Compound & System & Functional & Remark & Energy of the molecule beside the bond before it reacts (relative to the free gas and the empty glass) [eV] \\
\hline
organosilicate glass (SiCOH) with two methyl groups to three Si (modelled as Si27C18O45H54) & reaction Si-O + H2O → Si-OH + H-O of one molecule with one Si-O bond, at one 1.63 Å bond picked for a low transition state, with the attacked Si bonded to 4 O, and the leaving O to 2 Si at an angle of 126° to the bond & PBE0-D3(BJ) on r2SCAN+rVV10 geometries & not checked against measurements; the glass is a bond-switching model & -0.40 \\
HfSiO₄ in the amorphous state & reaction Hf-O + H2O → Hf-OH + H-O of one molecule with one Hf-O bond, at one 2.01 Å bond selected for a low transition-state energy, attacked Hf coordinated by 6 O, leaving O by 1 Si and 1 Hf, Hf–O–Si angle 103° & r2SCAN on r2SCAN+rVV10 geometries & not checked against measurements; a learned potential made the glass; other bonds change too; the search is unsure in glasses with a metal & -0.59 \\
densified form of amorphous SiO₂ & reaction Si-O + H2O → Si-OH + H-O of one molecule with one Si-O bond, one site chosen for a low-lying TS, d(Si–O) = 1.65 Å, ∠Si–O–Si = 123°, 4 O on the attacked Si, 2 Si on the leaving O & r2SCAN on r2SCAN+rVV10 geometries & not checked against measurements; the glass is a bond-switching model & -0.28 \\
Si₂₂C₂₂O₃₃H₆₆ model of organosilicate glass (SiCOH) with a methyl-to-silicon ratio of 1 & reaction Si-O + HBr → Si-Br + H-O of one molecule with one Si-O bond, for one representative 1.63 Å Si–O bond, attacked Si coordinated by 3 O and 1 C, leaving O by 2 Si, Si–O–Si angle 133° & r2SCAN on r2SCAN+rVV10 geometries & not checked against measurements; the glass is a bond-switching model & 0.33 \\
BPSG dielectric containing three boron and two phosphorus atoms per 14 silicon atoms (represented by Si₂₈B₆P₄O₇₅) & reaction P-O + H2 → P-H + H-O of one molecule with one P-O bond, for one 1.56 Å P–O bond chosen for a low-energy transition state, attacked P bonded to 4 O, leaving O bonded to 1 P and 1 Si with a bond angle of 152° & PBE0-D3(BJ) on r2SCAN+rVV10 geometries & not checked against measurements; the glass is a bond-switching model & 0.28 \\
a-SiCN:H (39 at.% H, Si₃₆N₂₂C₂₈H₅₄) & reaction Si-N + H2S → Si-SH + H-N of one molecule with one Si-N bond, one representative reaction site, r(Si–N) = 1.73 Å, first shell of attacked Si: 2 N + 2 C, of leaving N: 1 H + 2 Si, at 121° and 123° from the N–Si bond & PBE0-D3(BJ) on r2SCAN+rVV10 geometries & not checked against measurements; the glass is a bond-switching model & -0.42 \\
Si₂N₂O in the amorphous state & reaction Si-N + HBr → Si-Br + H-N of one molecule with one Si-N bond, for one typical Si–N bond of length 1.75 Å, Si bound to 2 O and 2 N, departing N bound to 3 Si, Si–N–Si angles of 131° and 132° to this bond & rev-vdW-DF2 on r2SCAN+rVV10 geometries & not checked against measurements; a learned potential made the glass & 1.42 \\
amorphous SiOCN (hydrogen content 11 at.%, cell composition Si₄₀O₄₀N₁₈C₁₀H₁₄) & reaction Si-N + HF → Si-F + H-N of one molecule with one Si-N bond, for one typical Si–N bond of length 1.72 Å, Si bound to 2 O and 2 N, departing N bound to 3 Si, Si–N–Si angles of 122° and 127° to this bond & PBE0-D3(BJ) on r2SCAN+rVV10 geometries & not checked against measurements; the glass is a bond-switching model & -0.31 \\